Calculated properties

## α-cristobalite SiO$_{2}$(101) surface with 4.9 single silanol groups per nm², loss peak (mostly the Si-O stretch of O bonded to Mo and Si) in the infrared difference spectrum (after less before, reacting groups only, field normal to the surface, 20 cm-1 line width) of the step O-Mo(NMe2)3* → O-MoH(NMe2)2* + MeN=CH2 (earlier: Mo(NMe2)4 binds at O-H and loses NMe2 as HNMe2), 1.6 nm² surface cell
r²SCAN+rVV10 results
remark: not checked against measurements; the product may have lower forms
IR intensity loss per cell (equivalent single line of the same peak height): 330 km/mol

## β-Si$_{3}$N$_{4}$(0001) with 6.0 NH$_{2}$/nm² and 6.0 NH/nm², loss peak (mostly the antisymmetric N-H stretch of weakly hydrogen-bonded NH2 bonded to Hf and Si) in the infrared difference spectrum (after less before, reacting groups only, field normal to the surface, 20 cm-1 line width) of the step N-HfCl2(NH2)* + NH3 → N-HfCl(NH2)2* + HCl (earlier: HfCl4 binds at N-H and loses Cl as HCl, then NH3 replaces the grafted group's Cl with NH2, releasing HCl), 1.5 nm² surface cell
r²SCAN+rVV10 results
remark: not checked against measurements; the product may have lower forms
IR intensity loss per cell (equivalent single line of the same peak height): 5.0 km/mol

## AlN(10$\bar{1}$0) with NH$_{2}$ and H coadsorbed one per site on all first-layer Al and N atoms respectively, loss peak (mostly the symmetric N-H stretch of NH2 bonded to Hf) in the infrared difference spectrum (after less before, reacting groups only, field normal to the surface, 20 cm-1 line width) of the step N-H* + N-Hf(NH2)3* → (N)2Hf(NH2)2* + NH3 (earlier: HfCl4 binds at N-H and loses Cl as HCl, then NH3 replaces the grafted group's Cl with NH2, releasing HCl (three times)), 0.9 nm² surface cell
r²SCAN+rVV10 results
remark: not checked against measurements; the product may have lower forms
IR intensity loss per cell (equivalent single line of the same peak height): 4.3 km/mol